formula, symmetry, case, functional, result
CrB-type ScSi, Cmcm, "partner: Cu(111), face: (0 0 1)", r²SCAN, work of adhesion to Cu(111) by r2SCAN 2.14 J/m²
tetragonal Mg2Ir5GaB2, "P4/mbm, No. 127", -, r²SCAN, work of adhesion to Cu(111) by r2SCAN 3.01 J/m²; wetting ratio with Cu(111) by r2SCAN 0.959